{"formula": "orthorhombic ZrGe2SiO8", "sg": "Imm2, No. 44", "case": "4 GPa", "xc": "r2SCAN", "unit cell dimension a [Å]": 6.211, "b [Å]": 6.390, "c-axis lattice parameter [Å]": 5.873, "D_calc [g/cm³]": 5.593, "average distance from each atom to its closest neighbor [Å]": 1.838, "average Zr-site bond length (6 nearest neighbors) [Å]": 2.040}
{"formula": "orthorhombic Al2YLuO6", "sg": "Imm2, No. 44", "xc": "r2SCAN", "electron effective mass m* [m_e]": 0.80}